Computed values

1. e + FeO(OH)2 → O + Fe(OH)2+ + 2e (dissociative ionization, gas phase): r²SCAN-D4//ωB97X-D3(BJ) (remark: not checked against measurements; the double hybrid and the other functionals disagree) thermochemical threshold E_th(0 K) 12.51 eV
2. RuCpEt(CO)2 adsorbed on bare W(110), coverage 0.88 per nm², intact: rev-vdW-DF2 (remark: the same calculation in r2SCAN+rVV10 missed its lab check) binding energy to the surface (negative if bound) -3.96 eV
3. an adlayer of atomic F on Si-terminated ZrSi2(021) (axes c < a < b), 0.92 nm² cell: r²SCAN+rVV10//rev-vdW-DF2 (remark: not checked against measurements; the surface itself rearranges; may be far too high, as forms that rebuild the surface were set aside) average formation energy per adsorbed species at 15.3 per square nanometre, relative to F2 in the gas phase -4.26 eV, average formation energy per adsorbed species at 17.5 per square nanometre, relative to F2 in the gas phase -4.22 eV, average formation energy per adsorbed species at 18.6 per square nanometre, relative to F2 in the gas phase -4.17 eV
4. H/Si(100), coverage 6.8 H nm⁻², adsorbed on the clean p(2×2) buckled-dimer reconstruction, removal of one surface atom as SiH2(g), in-plane supercell area: 1.18 nm2: rev-vdW-DF2//r²SCAN+rVV10 (remark: not checked against measurements; an upper bound) removal energy of the most easily removed site found, with surface species providing any ligands 6.06 eV
5. the gas-phase reaction Fe(OAc)2 → Fe(OAc) + OAc: r²SCAN-D4//PBE0-D3(BJ) (remark: not checked against measurements; the functionals disagree widely; a ground state's spin is unsure) bond dissociation enthalpy at 298 K 437.4 kJ mol⁻¹
6. Ca3Au (space group Pnma), crystal structure from r2SCAN, cell edges c, a, b in order of increasing length: r²SCAN areal ballistic conductance for transport normal to the (111) plane 0.341 ×10¹⁵ S/m²
7. Ca-doped polar orthorhombic Hf0.5Zr0.5O2 (Pca2₁) with Ca on 6.25% of cation sites and charge-compensating vacancies on 3.12% of O sites, 0 GPa, Hf15Zr15Ca2O62 quasirandom supercell, single configuration: HSE (remark: not checked against measurements) tr(ε_∞)/3 4.42
8. the gas-phase dissociation SnF4(SMe2)⁺ (in loosely held pieces) → SnF3(SMe2)⁺ + F: ωB97M-V//ωB97X-D3(BJ) (remark: not checked against measurements) D(0 K) 2.80 eV
9. Rh(CH3)F5/RhAl(110) with mixed Al/Rh termination: RPBE//rev-vdW-DF2 (remark: the same calculation in rev-vdW-DF2 missed its lab check; some starts fell apart, so it may be short-lived) formation energy relative to Rh(s), CH4(g), HF(g) and H2(g) 2.29 eV
10. a free-standing (100) film of 6 cation layers cut from polar orthorhombic (Pca21) Hf0.5Zr0.5O2, polar axis c, Hf and Zr in alternate planes, with 1 × (O added as a peroxide) on each face per 26 Å² cell: r²SCAN+rVV10 (remark: not checked against measurements) interlayer relaxation between cation layers 1 and 2 relative to the bulk (numbered from the positive polar surface) 0.1 %, interlayer relaxation between cation layers 2 and 3 relative to the bulk (numbered from the positive polar surface) 0.7 %, interlayer relaxation between cation layers 3 and 4 relative to the bulk (numbered from the positive polar surface) 0.5 %, interlayer relaxation between cation layers 4 and 5 relative to the bulk (numbered from the positive polar surface) 0.7 %, interlayer relaxation between cation layers 5 and 6 relative to the bulk (numbered from the positive polar surface) 0.6 %
11. PH2⁻ formation through loss of neutral NH2 in DEA to gaseous PH2(NH2): ωB97M-V//ωB97X-D3(BJ) (remark: not checked against measurements) thermochemical threshold E_th(0 K) 2.04 eV
12. (11-21) twin boundary in WC-type WC: r²SCAN smallest distance between two C atoms 2.44 Å, minimum C-W distance 2.09 Å, smallest distance between two W atoms 2.81 Å
13. iodine–hafnium neutral-atom pair in isolation, lowest state found, E(AB) − E(A) − E(B): scalar-relativistic r²SCAN (remark: not checked against measurements; lacks spin-orbit coupling, which matters here) pair potential V(r) at r = 1.8 Å 10.19 eV, pair potential V(r) at r = 2 Å 2.199 eV, pair potential V(r) at r = 2.2 Å -1.548 eV, pair potential V(r) at r = 2.4 Å -3.142 eV
14. disordered RuO2 layer on Ru(0001), with 3.8 OH per nm² (a model of ruthenium's native oxide), reaction O-[C3H9Si]* + MoCl5 → O-MoCl4* + [C3H9Si]Cl at a full inhibitor layer of (dimethylamino)trimethylsilane (bound by SiMe3(NMe2) + H* → SiC3H9* + C2H7N; 2.5 per nm²), 1.57 nm² periodic slab model: rev-vdW-DF2//r²SCAN+rVV10 (remark: not checked against measurements; its electronic state is in doubt; one patch of a glass that a learned potential made; other bonds change too) energy of the adsorbed products relative to the separated reactants -1.45 eV, ΔE_r for non-interacting reactants going to non-interacting products -1.18 eV
15. AlN(10-10), with one OH on each top Al and one H on each top N, after adsorbing 2.2 HF per nm², in-plane supercell area: 0.93 nm2: HSE06//r²SCAN+rVV10 (remark: a rebuilt layer, which a real surface needn't reach; the starting surface has a lower form) change in vacuum level on surface modification, aligned to the potential in the slab interior -0.86 eV
16. Ru (space group P63/mmc), free-standing 1.88 nm thick (10-10) film, 16 atomic layers, both faces Ru-terminated and cut 0.78 Å above the next layer, 300 K, current along [0001]: PBEsol on rescaled r²SCAN geometries (remark: not checked against measurements; functionals differ widely on its moments) ballistic conductance per unit width for a Fermi level shift of -0.2 eV 28.4 G₀/nm, ballistic conductance per unit width for a Fermi level shift of -0.1 eV 27.8 G₀/nm, ballistic conductance per unit width for a Fermi level shift of +0.1 eV 26.4 G₀/nm, ballistic conductance per unit width for a Fermi level shift of +0.2 eV 27.2 G₀/nm
17. the gas-phase reaction C6H5NH2 + cyclo[OSiH2OSiH2OSiH2OSiH2] → C6H5NHSiH2OSiH2OSiH2OSiH2OH, second reactant: a molecular model of a siloxane ring of four Si; surface modeled: silica: ωB97X-D3(BJ) reacting H-N bond length in reactant 1 1.01 Å, MBO(H–N) for the reacting bond in the first reactant 0.98, internuclear distance of the reacting Si–O bond in the second reactant 1.63 Å, Mayer bond order in reactant 2 of the Si–O bond involved in the reaction 1.12, Si Hirshfeld charge (reaction site, second reactant) 0.5 e
18. COOH(ads) → CO(ads) + OH(ads) on Al3Ta(110) with Al termination: rev-vdW-DF2 breaking C-O bond distance at the TS 1.73 Å, absolute value of the transition-state imaginary frequency, frozen slab 307 cm-1, q_Bader(ads) at the TS -1.54 e, ZPVE correction to the forward barrier height -0.08 eV
19. the reaction Ir(EtCp)(cod)* → Ir(cyclo[C(CHCH3)CHCHCHCH])(cod)* + H* on Ir(111) precovered with 5.0 O per nm², 1.61 nm² cell, cod: 1,5-cyclooctadiene: harmonic transition-state theory on r²SCAN+rVV10//rev-vdW-DF2 (remark: the same calculation in rev-vdW-DF2 missed its lab check on clean surfaces' barriers; any barrier to entering the layer is left out; may be too fast, as any rise to the separated fragments isn't counted) log10 of the reactive sticking coefficient at 300 °C, neglecting site blocking by the layer 0.0
20. gaseous In(iPr-fmd)3, iPr-fmd: N,N'-diisopropylformamidinato: PBE0-D3(BJ) permanent electric dipole moment 0.00 D, HOMO eigenvalue -5.67 eV, computed H-L gap 5.42 eV, zero-point energy (ZPE) 1705.0 kJ mol⁻¹, standard molar entropy at 298 K 888 J/(mol K), harmonic wavenumber of the most intense infrared absorption 1660 cm-1
21. clean (111) facet of Cu, reaction HfCp(NMe2)3 → Hf(C5H5)(NMe2)2* + NMe2* (HfCp(NMe2)3 = (cyclopentadienyl)tris(dimethylamido)hafnium) at a full inhibitor layer of ethanethiol (bound by EtSH → C2H5S* + ½ H2; 6.1 per nm²), less one molecule per cell,, supercell area 1.48 nm², p_gas = 10 Pa: transition-state theory on optB88-vdW//r²SCAN+rVV10 (remark: not checked against measurements; a surface atom is drawn up, over an unknown barrier; from a constrained structure, not a true saddle; the final products' energy is unknown; with estimated vibrations) lg(r_net / s⁻¹) per site, competing pathways excluded, T = 150 °C -25.3, lg(r_net / s⁻¹) per site, competing pathways excluded, T = 250 °C -21.5, lg(r_net / s⁻¹) per site, competing pathways excluded, T = 350 °C -18.9
22. m-HfO2, (Sn_Hf–V_O) defect complex, charge 0, on the O site with 3 Hf at 2.04 to 2.14 Å, atom: O with 3 Hf at 2.14 to 2.24 Å and 1 Sn at 2.38 Å, 2.4 Å from the defect: r²SCAN ΔSCF (remark: such values missed their lab check) oxygen 1s core-electron binding energy minus its value at the same site in the defect-free lattice -0.45 eV, O 1s BE shift referenced to the mean over O sites in the pristine host -0.21 eV, O 1s initial-state CLS vs. the equivalent site in defect-free bulk -0.23 eV, final-state term of the O 1s CLS (referenced to the equivalent site in the defect-free bulk) -0.22 eV
23. boron–gold neutral-atom pair in isolation, lowest-energy spin-unrestricted solution found: scalar-relativistic r²SCAN number of unpaired electrons (n_α − n_β) at r = 0.2 Å 2, number of unpaired electrons (n_α − n_β) at r = 0.25 Å 2, number of unpaired electrons (n_α − n_β) at r = 0.3 Å 2, number of unpaired electrons (n_α − n_β) at r = 0.35 Å 2, number of unpaired electrons (n_α − n_β) at r = 0.4 Å 2, number of unpaired electrons (n_α − n_β) at r = 0.45 Å 2
24. gas-phase ion-pair formation e⁻ + MoCp2(NH2) → MoCp2⁺ + NH2⁻ + e⁻: r²SCAN-D4//ωB97X-D3(BJ) (remark: not checked against measurements) thermochemical threshold E_th(0 K) 7.60 eV
25. gas-phase reaction MoCl5 + cyclo[OSiH2OSiH2OSiH2] → Mo(OSiH2OSiH2OSiH2Cl)Cl4, second reactant: a molecular model of a siloxane ring of three Si; surface modeled: silica: transition-state theory with Eckart tunneling on r²SCAN-D4//ωB97X-D3(BJ) (remark: not checked against measurements) log₁₀[k_∞(100 °C)/(cm³ molec⁻¹ s⁻¹)] -23.5, log₁₀[k_∞(200 °C)/(cm³ molec⁻¹ s⁻¹)] -21.8, log₁₀[k_∞(300 °C)/(cm³ molec⁻¹ s⁻¹)] -20.7, log₁₀[k_∞(400 °C)/(cm³ molec⁻¹ s⁻¹)] -19.8
26. the gas-phase insertion RhCl(PF3)2 + SiF2 → Rh(SiClF2)(PF3)2: ωB97M-V//ωB97X-D3(BJ) (remark: this method missed its lab check on transition metals' reaction enthalpies; the bond is only partly broken in the product) 298 K reaction enthalpy -209.6 kJ mol⁻¹, Gibbs free energy change for the reaction at 100 °C and 1 bar -143.5 kJ mol⁻¹, Gibbs free energy change for the reaction at 200 °C and 1 bar -125.2 kJ mol⁻¹, Gibbs free energy change for the reaction at 300 °C and 1 bar -107.1 kJ mol⁻¹, Gibbs free energy change for the reaction at 400 °C and 1 bar -89.1 kJ mol⁻¹
27. amorphous indium gallium zinc oxide with an atomic ratio of In:Ga:Zn = 4:1:1, Ga atom (neighbours O at 1.81, 1.82, 1.85 and 1.86 Å; nearest metal In at 3.02 Å; 2.65 Å from the defect) at interstitial H (charge +1; as a hydroxyl; nearest metals Zn at 2.5 Å, In at 2.6 Å, Ga at 2.6 Å, In at 2.7 Å and In at 3.0 Å): LAK ΔSCF on r²SCAN geometries (remark: not checked against measurements; a learned potential made the glass; without the cell's charged background, about 0.2 eV higher per unit of positive charge) core-electron binding energy shift ΔCEBE of Ga 2p from the Ga mean in the defect-free film -0.60 eV
28. uncovered (110) face of molybdenum, surface Mo atom (bonded to 10 Mo, and to N of the adsorbate; 0.1 Å above the adsorbate-free surface's top heavy atom; one of 2 alike) beside intact adsorbed SiMe2(NMe2)2, surface concentration Γ = 0.89 nm⁻²: r²SCAN on r²SCAN+rVV10 geometries (remark: at best metastable, as a reacted form is lower) Mo Bader charge (ground state) 0.15 e, final-state partial charge on Mo from Bader analysis, including the charge of the core hole -0.29 e, spread of the Mo 3d5/2 initial-state shifts across like atoms (highest minus lowest) 0.05 eV
29. Mo substituting for Al at the Σ5 (310)[001] symmetric tilt grain boundary in CsCl-type NiAl, 3.86 solute atoms per nm²: LAK + Landauer transport (remark: the same calculation in r2SCAN missed its lab check on pure metals' clean boundaries; may not be converged) segregation-induced change in GB specific resistance 0.511 fΩ m², ASR (area-specific resistance) 1.11 fΩ m², mean probability of electron backscattering at the interface 52.5 %, area-normalized Landauer conductance 0.4741 ×10¹⁵ S/m²
30. calcium–yttrium neutral-atom pair in isolation, putative electronic ground state: scalar-relativistic r²SCAN energy of the HOMO with the atoms 2 Å apart -2.31 eV, energy of the HOMO with the atoms 2.2 Å apart -2.60 eV, energy of the HOMO with the atoms 2.4 Å apart -2.65 eV, energy of the HOMO with the atoms 2.6 Å apart -3.02 eV, energy of the HOMO with the atoms 2.8 Å apart -3.14 eV
31. the gas-phase dissociative ionization e⁻ + AsH(vinyl) → As(vinyl) + H⁺ + 2 e⁻: B2GP-PLYP-D3(BJ)//ωB97X-D3(BJ) (remark: not checked against measurements) thermochemical threshold E_th(0 K) 16.42 eV
32. Co single atom on pristine 1H-phase NbS2 monolayer, free-standing, adsorption configuration, supercell of 48 atoms excluding the adatom: rev-vdW-DF2 Φ (atom side) 6.01 eV